Simulation summary

compound	system	theory	strain energy [meV/atom]	uniaxial tensile stress (negative in compression) [GPa]
R-niobium pentoxide	+2% uniaxial strain parallel to [010]	r2SCAN	3.815	4.422